La9Ga4 (space group I4/m) by PBEsol -> bulk modulus 43 GPa
CaIr2Sn2 (space group Cmme) by vdW-DF3-opt2 -> density of states within about 0.4 eV of the Fermi level 0.482 states/eV per atom
AgAu12Zn3 (space group P4/mmm), neutral antisite zinc on the gold sublattice (ZnAu) (site 5 of 5), pure-element reservoirs, 32-atom supercell by HSE06 (remark: doubtful: it includes the strain energy of another functional's geometry) -> defect formation energy -0.11 eV
ordered Ba0.5Sr1.5SnO4 (space group Cm) by r2SCAN -> energy of mixing from Sr2SnO4 and Ba2SnO4 in the Cmce structure 10.88 meV/atom